Simulation summary

compound & space group & system & theory & remark & result \\
\hline
GaHf$_{3}$N$_{5}$ & Pm & - & DFT-r2SCAN & - & ΔE$_{f}$ -1.57 eV atom⁻¹ \\
PtGe$_{3}$ & R$\bar{3}$m & - & DFT-r2SCAN & - & volume per atom 20.3 Å³/atom \\
Sn$_{2}$NbSiS$_{6}$ & P$\bar{1}$ & - & r2SCAN+rVV10 & the magnetic order is undecided & maximum local magnetic moment 0.09 μ_B; magnetization 0.01 T; abs(P(E$_{F}$)) 8 % \\
Y$_{3}$ScSi$_{3}$ & Pmc2$_{1}$ & - & DFT-r2SCAN & - & calculated band gap E$_{g}$ 0.00 eV \\
Mn$_{2}$TaGa & P4/mmm & - & DFT-r2SCAN & - & ΔE$_{f}$ -0.12 eV atom⁻¹ \\
ZrSi$_{2}$N$_{4}$ & Cc & - & DFT-r2SCAN & - & calculated band gap E$_{g}$ 3.08 eV \\
marshite (CuI) & - & - & derived from VASP (r2SCAN) and from the RPA on formation and cohesion (on r2SCAN's orbitals) & - & ΔE$_{f}$(RPA) − ΔE$_{f}$(DFT) -0.11 eV atom⁻¹ \\
NbMnGe & P$\bar{6}$2m & double counting: fixed, bands: pbesol, kelvin: 600 & PBEsol+DMFT at 600 K with a fixed double counting & - & relative DMFT spectral weight of the magnetic ions at the poorer gap edge (taken as 0 for no gap or a gap set by a wide band) 0.00 % \\